α-cristobalite SiO$_2$ (space group P4$_1$2$_1$2) (under uniaxial strain of +2.4% in the [100] direction) was studied in DFT-PBE, where its hole conductivity effective mass (directional harmonic mean) equals 1.663 m₀.
Within DFT-r2SCAN, In$_2$BiSe$_4$ (space group P4/nnc) is found to have a hole conductivity effective mass (directional harmonic mean) of 1.476 m₀.
BaNaAgSnSe$_4$ (space group C2) (pressure: 2 GPa) was studied in DFT-r2SCAN, where its hole conductivity effective mass (directional harmonic mean) equals 0.825 m₀.
Within DFT (LDA), HfSnO$_4$ (space group Pmmm) is found to have a hole conductivity effective mass (directional harmonic mean) of 1.675 m₀.
sphalerite (ZnS) (+0.8% equibiaxial strain in (001)) was studied in DFT-PBE, where its hole conductivity effective mass (directional harmonic mean) equals 0.369 m₀, its energy relative to the unstrained structure equals 0.702 meV/atom and its average in-plane stress (tensile positive) equals 0.687 GPa. When unstrained ZnS (zincblende, F-43m) is measured, the hole mass is 0.59 m_e (300 K).
ScAl$_5$N$_6$ (space group R3) (+3% (11-20) biaxial strain, out-of-plane dimension fixed) was studied in DFT (LDA) (remark: doubtful), where its hole conductivity effective mass (directional harmonic mean) equals 2.181 m₀.
Within DFT-PBE, TaNbO$_5$ (space group Pmm2) is found to have a hole conductivity effective mass (directional harmonic mean) of 2.049 m₀.
ordered Ge$_{0.25}$Si$_{0.75}$ (space group P3m1) (-2.4% equibiaxial strain in (0001)) was studied in GFN1-xTB (tight binding) (remark: doubtful: the gap is so narrow that the bands may be inverted), where its hole conductivity effective mass (directional harmonic mean) equals 0.330 m₀.
A 2D form of HfO$_2$ was studied in DFT (LDA), where its hole conductivity effective mass (directional harmonic mean) equals 1.562 m₀.
Within LAK, CdI2-type HfS$_2$ is found to have a hole conductivity effective mass (directional harmonic mean) of 0.686 m₀.
Y2WO6 (space group Cmce) was studied in DFT-PBEsol (remark: doubtful), where its hole conductivity effective mass (directional harmonic mean) equals 1.440 m₀.
Within DFT-PBE, InSc$_3$O$_6$ (space group Pm) (pressure: 8 GPa) (remark: doubtful) is found to have a hole conductivity effective mass (directional harmonic mean) of 1.371 m₀.
Within DFT-PBE, a 2D form of HfSnSeS$_3$ (+1.6% in-plane uniaxial strain perpendicular to the shortest lattice vector) (remark: doubtful: the gap is so narrow that the bands may be inverted) is found to have a hole conductivity effective mass (directional harmonic mean) of 0.326 m₀.
Within optB88-vdW, PbZnTe$_2$ (space group P3m1) is found to have a hole conductivity effective mass (directional harmonic mean) of 0.358 m₀, a C$_{11}$ of 48.49 GPa, a C$_{12}$ of 19.13 GPa, a C$_{13}$ of 17.10 GPa and a C$_{33}$ of 35.59 GPa.
InGaO3 (space group R32) was studied in DFT-PBEsol (remark: doubtful), where its hole conductivity effective mass (directional harmonic mean) equals 2.056 m₀.
Within DFT (LDA), spinel Sn$_3$N$_4$ (space group Fd-3m) (remark: doubtful) is found to have a hole conductivity effective mass (directional harmonic mean) of 0.826 m₀.